Formula, Space group, Case, Functional, Result, measured
ordered W0.25Mo0.75S2, Imm2, "+3% (010) biaxial strain, out-of-plane dimension fixed", GFN1-xTB (tight binding), electron effective mass 0.73 m_e, -
B2 cesium bromide, -, "(110) biaxial strain, ε = +2.4%", GW (G0W0 from PBE), computed smallest direct gap 6.769 eV, "unstrained CsBr (CsCl type, Pm-3m): band gap 7.3 eV (mostly low-temperature values)"